Calculated properties

## rhombohedral K₂ScReO₆ (space group R3̄m)
r2SCAN results
mean atomic volume: 14 Å^3/atom

## antifluorite sodium telluride
r2SCAN results
magnetization M: 0.0 Bohr magnetons per atom

## tetragonal BaNi₂Te₂ (space group I4/mmm)
r2SCAN results
theoretical E_gap: 0.0 eV

## hexagonal RbNbO₂ (space group P6₃/mmc)
r2SCAN+rVV10 results
mass density: 6.49 g/cm³
signed distance to the hull of all other phases (positive above): 88 meV atom⁻¹
cohesive energy: 5.57 eV atom⁻¹

## orthorhombic Li₄Sr₃Ge₂Sb₂ (space group Immm)
PBEsol results
logarithmically averaged phonon energy ħω_log: 13.7 meV
electron–phonon coupling constant times mean square phonon energy: 74 meV²

## hexagonal Li₂ZnGe (space group P6₃/mmc)
r2SCAN results
room-temperature resistivity: 27 μΩ cm

## ZrSiTe (space group P4/nmm)
r2SCAN results
r2SCAN resistivity of a square wire of width 8 nm at 300 K: 35.0 μΩ cm

## orthorhombic BaPoO₃ (space group Imma)
HSE06 results
formation energy: -1.8 eV atom⁻¹

## monoclinic Na₃LuF₆ (space group Cm)
r2SCAN results
optical dielectric constant: 2.04

## rhombohedral CdZr(BO₃)₂ (space group R3̄)
r2SCAN, of the electrons alone, at long wavelengths results
index of refraction (n): 1.906
Δn: 0.122

## rhombohedral Sr₂GaSbO₆ (space group R3̄)
DD-r2SCANH with spin-orbit coupling results
smallest vertical gap relative to the band gap Eg, both from DD-r2SCANH: 0.06 eV

## LiCl (space group P63mc)
HSE06 results
theoretical E_gap: 7.3 eV
measured: LiCl (NaCl structure, Fm-3m): band gap = 9.5 eV (approximate value)